First-principles data

According to RPBE on r2SCAN geometries, the recoil ejection of O from the surface of initially clean Al(110) with 1.1 O atoms added per nm² (kick along the outward normal to the O atom, which has 3 O-Al bonds to the surface and is outermost, 0.90 nm² cell at 0 K) (remark: the same calculation in r2SCAN missed its lab check on differences between elements' cohesive energies) has a frozen-atom removal energy (to take neutral O far away with every atom frozen) of 6.57 eV.
According to optB88-vdW//rev-vdW-DF2, the reaction CH3CH(CH3)NCHCH3* → CH3CH(CH3)NCCH3* + H* on Al-terminated Ni2Al3(10-11) (remark: the same calculation in rev-vdW-DF2 missed its lab check) has an activation barrier from the adsorbed reactant of 0.51 eV and an energy of the transition state relative to the gas-phase reactant of -1.85 eV.
According to BEEF-vdW on rev-vdW-DF2 geometries, an ordered monolayer of the carboxylic acid C5H10O2 (R-COOH → RCOO* + ½ H2, R = butyl) on bare Ti(0001) (5.39 molecules per nm², 2 per cell) (remark: not checked against measurements; r2SCAN+rVV10's magnetism here may be an artefact) has a work function of the uncoated surface of 4.53 eV.
At the r2SCAN+rVV10 level, the reaction H2(g) + Cl* → H* + HCl(g) (exchange with a surface group; the molecule's H atom bonds to the surface group's Cl atom, and the rest of the molecule stays on the surface) at a surface Ga atom on otherwise adsorbate-free GaP(001)-2×4 with cation–anion mixed dimers (a neighbouring P bears H, 2.36 nm² cell) (remark: its k-points omit Γ, so the gap may be too wide) shows a highest occupied level of the slab (before the step, relative to vacuum) of -5.23 eV, a lowest unoccupied level of the slab (before the step, relative to vacuum) of -3.75 eV, a highest occupied level of the slab (after the step, with any gaseous product gone, relative to vacuum) of -4.92 eV and a lowest unoccupied level of the slab (after the step, with any gaseous product gone, relative to vacuum) of -3.44 eV.
At the rev-vdW-DF2//r2SCAN+rVV10 level, F$_2$ adsorbed on fluorinated anatase TiO$_2$(101), with 5.2 terminal F and 5.2 bridging F per nm² (coverage 0.86 per nm², reacted: split into 2 × F (on Ti), 1 F-F bond opened) (remark: not checked against measurements; other products may be lower) shows a reactive adsorption energy from the gas (negative if exothermic) of -0.15 eV.
At the HSE06-D3(BJ)//r2SCAN+rVV10 level, the etch step SOCl2(g) → Cl (on 1 Mg) + SOCl (on 2 Mg and 1 O), with the surface's Mg-O parted (SOCl2 breaking its S-Cl bond) on bare MgO(100) (1.41 nm² cell) (remark: not checked against measurements; a lower path may exist) shows an activation barrier (from the adsorbed state) of 0.75 eV, a transition-state energy (relative to the separated reactants) of -0.15 eV, a reverse barrier of 1.59 eV and an overall barrier (largest rise from any state to a later one) of 0.75 eV.
At the r2SCAN-D4/SMD//B3LYP-D4 level, the aqueous cleavage of the In-P bond of In(OH)2(H2O)-PH2 (a cluster model of InP) by OH⁻ (1 further explicit water, etchant at 1 mol/L, hydrolysis) (remark: this method missed its lab check; the metal has fewer neighbors than in many solids, so may react far more easily than its film; the metal may hold too few waters; with so few waters the barrier may be far off; ωB97M-V's barriers on metals are below measured ones) shows a Gibbs energy barrier at 25 °C (largest rise from the reactants or any minimum reached first) of 103.9 kJ/mol and a log10 of the Eyring rate per bond in s⁻¹ (25 °C, 1 mol/L of etchant) of -5.4.
According to ωB97M-V//r2SCAN+rVV10, SiMe3(NHSiMe3) adsorbed on GaN(0001), with NH2 on three in four of the top Ga atoms and NH3 on the rest (coverage 0.95 per nm², intact) (remark: not checked against measurements; the slab has an unscreened polarization field) has an adsorption energy (negative if bound) of -0.66 eV.
According to HSE06, Na in an interstitial position in orthorhombic S$_3$Sb$_2$ (remark: the carriers may be the host's own; a lower state may be missing; a further charge may be stable; this method missed its lab check) has an only stable charge of 1 e.
At the PBEsol on HSE06 geometries level, an O vacancy (charge 0; 0.1 Å into the amorphous SiO2 from the SiO2/HfO2 interface nearest the channel's upper face; nearest its centre are Si at 1.2 Å, Hf at 1.9 Å and O at 2.3 Å) in a stack of HfO$_2$ on SiO$_2$/Si(001) (remark: atoms' shifts narrowly missed their lab check; one small model of the interface) shows an initial-state O 1s binding-energy shift caused by the defect (one atom 3.7 Å from the defect's centre, the higher in value of 2 sorts there) of 0.18 eV, an initial-state Si 2p binding-energy shift caused by the defect (one atom 3.8 Å from the defect's centre) of -0.08 eV, an initial-state Si 2p binding-energy shift caused by the defect (one atom 3.9 Å from the defect's centre) of 0.00 eV and an initial-state Hf 4f binding-energy shift caused by the defect (one atom 3.9 Å from the defect's centre) of 0.02 eV.
According to PBEsol on HSE06 geometries, an O vacancy (charge +2; 1.0 Å into the amorphous InGaZn4O7 from the interface; nearest its centre are Zn at 2.1 Å, O at 2.6 Å and O at 2.8 Å) in a stack of amorphous Al2O3 on amorphous InGaZn4O7 (remark: atoms' shifts narrowly missed their lab check; one small model of the interface; includes a wider rearrangement of the stack) has an initial-state Zn 2p binding-energy shift caused by the defect (one atom 2.1 Å from the defect's centre) of 0.90 eV, an initial-state O 1s binding-energy shift caused by the defect (one atom 2.6 Å from the defect's centre) of 0.99 eV, an initial-state O 1s binding-energy shift caused by the defect (one atom 2.8 Å from the defect's centre) of 0.59 eV, an initial-state O 1s binding-energy shift caused by the defect (one atom 2.9 Å from the defect's centre, the lower in value of 2 sorts there) of -0.04 eV, an initial-state O 1s binding-energy shift caused by the defect (one atom 2.9 Å from the defect's centre, the higher in value of 2 sorts there) of 0.13 eV and an initial-state Ga 2p binding-energy shift caused by the defect (one atom 3.0 Å from the defect's centre) of 0.04 eV.
At the DD-r2SCAN level, C at the O position in rutile O$_2$Sn (net spin 0 μB at charge +4 and 1 μB at charge +3, in a metastable form at charge +4 and +3) (remark: it has rearranged away from the named sites; one charge is never the lowest (negative U); the same atoms are lower as another defect; an unsure charge correction) shows a mass-weighted displacement ΔQ between the charge states (+4/+3) of 3.00 amu^½ Å and a largest displacement of an atom between the charge states (+4/+3) of 0.20 Å.
At the r²SCAN level, a pair of nitrogen and oxygen interstitials in cubic AlRu (Pm$\bar{3}$m) (CsCl type structure, 108-site supercell, 3.02 Å apart, sharing no host neighbours, N beside 2 Al and 4 Ru, O beside 2 Al and 2 Ru) shows a change in the relaxation volume on pairing of 0.4 Å³, a largest displacement of a host atom of 0.34 Å, a Bader charge of N of -1.69 e, a shortest N-Al distance of 1.83 Å, a Bader charge of O of -1.42 e and a shortest O-Al distance of 1.82 Å.
According to r2SCAN+rVV10, Hf$_{0.5}$Zr$_{0.5}$O$_2$:(La,W) in the polar Pca2₁ phase, on 12.5% and 6.25% of cation sites respectively (stress-free, one quasi-random Hf13Zr13La4W2O64 cell, uniform polarization reversal through the tetragonal structure) (remark: not checked against measurements) has a switching barrier of 11.2 meV per formula unit, an energy of the reversed state relative to the start, with the dopants left in place of -4.6 meV per formula unit and a spontaneous polarization (half the charge switched along c) of 40.1 μC/cm².
According to r²SCAN, N on O's site next to Si on Al's site in rhombohedral LaAlO3 (R-3c) (charge +1, C1 symmetry, atom: the defect's Si, with 5 O and 1 N as neighbours) has a single-atom (Einstein) wavenumber (stiffest axis, with all other atoms held) of 529 cm-1, a single-atom (Einstein) wavenumber (middle axis, with all other atoms held) of 469 cm-1 and a single-atom (Einstein) wavenumber (softest axis, with all other atoms held) of 441 cm-1.
According to r²SCAN, Sn_Ga-doped α-Ga$_2$O$_3$ (R-3c) at 6.25% Ga-site occupancy (2.6×10^21 cm^-3) (periodic array of neutral dopants, at the undoped r2SCAN lattice, no spin-orbit coupling) (remark: not checked against measurements) has a band velocity relative to the undoped band's (corrected for the array's band folding, at the Fermi surface) of 0.97, a spectral weight kept by the unfolded band (at the Fermi surface) of 81 %, a share of the band on Sn (at the Fermi surface) of 16 % and a share of the band on the replaced atom before doping (at the Fermi surface) of 3.2 %.
At the PBEsol ΔSCF on r2SCAN+rVV10 geometries level, a surface Zn atom (bonded to 3 O; 1.5 Å below the adsorbate-free surface's top heavy atom) beside intact adsorbed MoF6 on hydroxylated wurtzite ZnO(0001), with 5.6 bridging OH per nm² (coverage 0.92 per nm²) (remark: its lab check passed, but had no case like this; the slab has an unscreened polarization field; partly dissociated, with a bond stretched by over 18%; the slab's own field lowers the top's lines by roughly 0.2 eV against the substrate's; a bond of the surface opens) shows a core-level Zn 2p3/2 binding-energy shift (relative to the substrate's own line) of 0.95 eV.
According to LAK on r2SCAN geometries, a Ga atom (bonded to 4 O; 3.39 Å from the defect) at interstitial H (charge -1; as H on metal; nearest metals Zn at 1.7 Å, In at 2.0 Å, In at 2.8 Å, Zn at 3.1 Å and Ga at 3.4 Å) in amorphous InGaZnO_x (In/Ga/Zn molar ratio 1/1/2) (remark: such values missed their lab check; a learned potential made the glass; usually not the lowest form at this charge; the sign means little, as η is near 1) has a quadrupole coupling C_Q of ⁷¹Ga of 10.4 MHz.
According to r2SCAN with HSE06 band edges, substitutional Ba in Si (remark: not converged with the cell's size; unreliable, as a larger cell changes the relaxation energy greatly) has a relaxation energy (electron capture at charge +1) of 0.13 eV.
According to transition-state theory on HSE06-D3(BJ)//r2SCAN+rVV10, the etch step (*N)3SiF + HCl(g) → (*N)2SiClF + *NH (HCl breaking the Si-N back bond) on (10$\bar{1}$0) face of beta-Si$_3$N$_4$ carrying 4.5 NH$_2$ and 4.5 NH groups per square nanometer (1.32 nm² cell) (remark: r2SCAN+rVV10 missed its lab check on barriers; a higher saddle may lie on the way; a proton is already shared or passed in the adsorbed state) has a log10 of the rate constant of crossing the barrier in s⁻¹ (from the adsorbed state, 25 °C) of -24.6, a log10 of the rate constant of crossing the barrier in s⁻¹ (from the adsorbed state, 250 °C) of -8.7 and a log10 of the rate constant of crossing the barrier in s⁻¹ (from the adsorbed state, 600 °C) of -0.1.
According to r2SCAN on r2SCAN+rVV10 geometries, a C atom (in C5H7O2; bonded to 3 H and C; one of 2 alike) of reacted acetylacetone (enol) (split into C5H7O2 (on Zr) and H (on O)) on clean monoclinic ZrO$_2$(001) slab (coverage 0.93 per nm²) (remark: the surface is metastable, as it has a lower form; other products may be lower) has a Bader charge of C (ground state) of -0.07 e, a Bader charge of C (with the core hole, counting its charge) of -1.18 e, an adsorbate's gain of Bader electrons with the core hole (which overstates the charge transfer) of 0.13 and a range of the initial-state C 1s shifts over the like atoms (highest less lowest) of 0.17 eV.
According to ωB97M-V/SMD//B3LYP-D4, H$_3$PO$_4$-induced splitting of WO$_2$(OH)-OWO$_2$OH (WO$_3$ model cluster) at its W–O bond under aqueous conditions (2 further explicit waters, etchant at 1 mol/L, a path on which the metal first binds the new group) (remark: this method missed its lab check; includes the metal's uptake of water; the metal may hold too few waters; forms with a further bridge, which can be much lower, were left out) has a Gibbs energy of the reactant complex relative to the separated reactants (25 °C) of -28.1 kJ/mol, a Gibbs energy of the first transition state relative to the separated reactants (W-O forms, 25 °C) of -27.0 kJ/mol, a Gibbs energy of the intermediate relative to the separated reactants (with the bond whole and a new group other than water on the metal, 25 °C) of -38.3 kJ/mol, a Gibbs energy of the second transition state relative to the separated reactants (W-O breaks, 25 °C) of -2.8 kJ/mol and a Gibbs energy of the product complex relative to the separated reactants (25 °C) of -17.7 kJ/mol.
At the HSE06 level, Ca at the Sc position in monoclinic ordered Sc$_{0.125}$Al$_{0.875}$N (Cm) (an ordered alloy) (remark: a lower state may be missing; the host's gap may be too narrow; not checked against measurements) shows a transition level above valence band (0/-1) of 1.33 eV and a transition level below conduction band (0/-1) of 4.02 eV.
At the ωB97M-V//ωB97X-D3(BJ) level, gaseous W(NH2)4Cl shows a ground-state spin multiplicity of 2.